Simulation summary

gaseous In(OH) was studied in PBE0-D3(BJ), where its d(In-O), centre to ligand equals 2.022 Å, its intrinsic atomic orbital (IAO) charge of the central In atom equals 0.55 e and its atoms-in-molecules (AIM) charge of the central In atom equals 0.71 e.
Within PBE0-D3(BJ), gaseous In(dmae) (dmae: 2-dimethylaminoethoxo) is found to have a d(In-O), centre to ligand of 2.074 Å, a d(In-N), centre to ligand of 2.593 Å, an intrinsic atomic orbital (IAO) charge of the central In atom of 0.41 e and an atoms-in-molecules (AIM) charge of the central In atom of 0.67 e.
gaseous In(O)Me⁺ (doublet, cation of: methyloxoindium) was studied in ωB97X-D3(BJ), where its indium–oxygen distance equals 1.944 Å, its indium–carbon distance equals 2.077 Å and its angle subtended at In by C and O equals 180 deg.
Within B3LYP-D4/C-PCM, the third transition state in the aqueous cleavage of the In-O bond of [In(OH)3-OSi(OH)3]⁻ (a cluster model of a silicate of In) by H2O2 (keeping its O-O bond) (3 further explicit waters, etchant at 1 mol/L, a path on which the metal first binds the new group; at this point: In-O breaks) is found to have an In–O_LG distance (LG: leaving group) of 3.049 Å and an imaginary-mode frequency ν_i (magnitude) of 47 cm-1.
gaseous InO⁻ (singlet, anion of: indium monoxide) was studied in ωB97X-D3(BJ), where its indium–oxygen distance equals 1.906 Å.
the second intermediate in the aqueous cleavage of the In-O bond of [In(OH)3-OSi(OH)3]⁻ (a cluster model of a silicate of In) by HF2⁻ (3 further explicit waters, etchant at 1 mol/L, a path on which the metal first binds the new group; at this point: with the bond whole and a new group other than water on the metal) was studied in B3LYP-D4/C-PCM (remark: continuum solvation is poor at so high a charge), where its In–O_LG distance (LG: leaving group) equals 2.214 Å.
gaseous In(O2CH) (name: (formato)indium) was studied in ωB97X-D3(BJ), where its In(center)–O(ligand) distance equals 2.345 Å and its O–In–O interatomic angle equals 56 deg.
the first intermediate in the aqueous cleavage of the In-O bond of In(OH)2(H2O)-OSn(OH)3 (a cluster model of an oxide of In, Ga, Zn or Sn, such as IGZO or ITO) by H2O2 (keeping its O-O bond) (3 further explicit waters, etchant at 1 mol/L, a path on which the metal first binds the new group; at this point: with the bond whole and a new group other than water on the metal) was studied in B3LYP-D4/C-PCM, where its In–O_LG distance (LG: leaving group) equals 2.183 Å.
the third transition state in the aqueous cleavage of the In-O bond of [In(OH)3-OSi(OH)3]⁻ (a cluster model of a silicate of In) by HF2⁻ (3 further explicit waters, etchant at 1 mol/L, a path on which the metal first binds the new group; at this point: 2 H transfers) was studied in B3LYP-D4/C-PCM (remark: continuum solvation is poor at so high a charge), where its In–O_LG distance (LG: leaving group) equals 2.338 Å and its imaginary-mode frequency ν_i (magnitude) equals 746 cm-1.
Within B3LYP-D4/C-PCM, the 1st TS of In-O scission in In2O3 wet etching (etchant H2SO4, water solvent, cluster model In(OH)2(H2O)-OIn(OH)2(H2O)) (3 further explicit waters, etchant at 1 mol/L, its parts already together, a path on which the metal first binds the new group; at this point: In-O forms) is found to have an In–O_LG distance (LG: leaving group) of 2.141 Å, an imaginary-mode frequency ν_i (magnitude) of 66 cm-1, an interatomic distance r(In-O) for the developing bond of 3.120 Å and an angle between the forming bond and the leaving-group bond of 78 deg.
Within B3LYP-D4/C-PCM, the first transition state in the aqueous cleavage of the In-O bond of [In(OH)3-OSi(OH)3]⁻ (a cluster model of a silicate of In) by F⁻ (3 further explicit waters, etchant at 1 mol/L, a path on which the metal first binds the new group; at this point: In-F forms) (remark: continuum solvation is poor at so high a charge) is found to have an In–O_LG distance (LG: leaving group) of 2.079 Å, an imaginary-mode frequency ν_i (magnitude) of 91 cm-1, an interatomic distance r(In-F) for the developing bond of 2.752 Å and an angle between the forming bond and the leaving-group bond of 79 deg.
Within B3LYP-D4/C-PCM, the third transition state in the aqueous cleavage of the In-O bond of In(OH)2(H2O)-OIn(OH)2(H2O) (a cluster model of In2O3) by NH2OH (by its O) (3 further explicit waters, etchant at 1 mol/L, a path on which the metal first binds the new group; at this point: In-O breaks) is found to have an In–O_LG distance (LG: leaving group) of 3.136 Å and an imaginary-mode frequency ν_i (magnitude) of 76 cm-1.
the first intermediate in the aqueous cleavage of the In-O bond of In(OH)2(H2O)-OGa(OH)2(H2O) (a cluster model of an oxide of In, Ga, Zn or Sn, such as IGZO or ITO) by H2O2 (keeping its O-O bond) (3 further explicit waters, etchant at 1 mol/L, a path on which the metal first binds the new group; at this point: with the bond whole and a new group other than water on the metal) was studied in B3LYP-D4/C-PCM, where its In–O_LG distance (LG: leaving group) equals 2.200 Å.
gaseous In(OH)⁻ (doublet, anion of: hydroxoindium) was studied in ωB97X-D3(BJ) (remark: more diffuse functions might bind the anion more), where its indium–oxygen distance equals 2.099 Å.
the gas-phase protolysis InCp + HCOOH → In(HCOO) + CpH was studied in ωB97X-D3(BJ), where its newly formed In–O bond distance in product 1 equals 2.34 Å, its Mayer bond order of the first product's new indium–oxygen bond equals 0.72, its In Hirshfeld charge (first product) equals 0.42 e, its distance between the newly bonded H and C atoms in the second product equals 1.11 Å and its Mayer bond order of the second product's new hydrogen–carbon bond equals 0.92.
Within B3LYP-D4/C-PCM, In(OH)2(H2O)–OZn(OH)(H2O)2 in aqueous solution (before any attack on the bond shown by the dash, its lowest tautomer has a proton moved) is found to have an In–O_LG distance (LG: leaving group) of 2.133 Å.
aqueous [In(OH)3-OSi(OH)3]⁻ (before any attack on the bond shown by the dash) was studied in B3LYP-D4/C-PCM (remark: continuum solvation is poor at so high a charge), where its In–O_LG distance (LG: leaving group) equals 2.090 Å.
the first intermediate in the aqueous cleavage of the In-O bond of [In(OH)3-OSi(OH)3]⁻ (a cluster model of a silicate of In) by HF with H3O⁺ (3 further explicit waters, etchant at 1 mol/L, its parts already together, a path on which the metal first binds the new group; at this point: with the bond whole and a new group other than water on the metal) was studied in B3LYP-D4/C-PCM, where its In–O_LG distance (LG: leaving group) equals 2.129 Å, its indium–fluorine distance in the new bond equals 2.068 Å and its angle between the newly formed bond and the leaving-group bond equals 171 deg.
Within B3LYP-D4/C-PCM, the transition state in the aqueous cleavage of the In-O bond of In(OH)2(H2O)-OIn(OH)2(H2O) (a cluster model of In2O3) by OH⁻ (3 further explicit waters, etchant at 1 mol/L, hydrolysis; at this point: In-O breaks) is found to have an In–O_LG distance (LG: leaving group) of 3.197 Å and an imaginary-mode frequency ν_i (magnitude) of 86 cm-1.
InCl3 + CH3OH → In(CH3O)Cl2 + HCl (gas-phase protonolysis) was studied in ωB97X-D3(BJ), where its newly formed In–O bond distance in product 1 equals 1.95 Å, its Mayer bond order of the first product's new indium–oxygen bond equals 1.00, its In Hirshfeld charge (first product) equals 0.72 e, its distance between the newly bonded H and Cl atoms in the second product equals 1.28 Å and its Mayer bond order of the second product's new hydrogen–chlorine bond equals 0.99.
Within B3LYP-D4/C-PCM, TS2 for cleavage of the In–O bond of the In2O3 model cluster In(OH)F(H2O)-OIn(OH)2(H2O) by H3PO4 in water (3 further explicit waters, etchant at 1 mol/L, a path on which the metal first binds the new group; at this point: In-O breaks) is found to have an In–O_LG distance (LG: leaving group) of 2.870 Å and an imaginary-mode frequency ν_i (magnitude) of 100 cm-1.
the third transition state for cleavage of the In–O bond in the In2O3 cluster model In(OH)2(H2O)-OIn(OH)2(H2O) by HF2⁻ in aqueous solution (3 further explicit waters, etchant at 1 mol/L, a path on which the metal first binds the new group; at this point: In-O breaks) was studied in B3LYP-D4/C-PCM, where its In–O_LG distance (LG: leaving group) equals 3.007 Å and its imaginary-mode frequency ν_i (magnitude) equals 102 cm-1.
Within ωB97X-D3(BJ), gaseous InOI⁻ (doublet, anion of: iodooxoindium) is found to have an indium–oxygen distance of 1.939 Å, an indium–iodine distance of 2.843 Å and an angle subtended at In by I and O of 121 deg.